DFT results

LaCu4Sn2 in I4/mcm, with the lattice vectors of SrCu4Sn2 by DFT (PBEsol) => B0 96 GPa